DFT results

| Crystal | Case | Functional | Remark | Thermodynamic transition level ε(+2/0) relative to the 4H-SiC valence band maximum [eV] |
|---|---|---|---|---|
| P on Si's site with added H near the interface of nitrided SiO2 on 4H-SiC(11-20) | 2.2 Å deep in the 4H-SiC, measured from interface 1 | DFT-r2SCAN | one site in one model; its depth differs with its charge; the same calculation in HSE06 missed its lab check | 1.77 |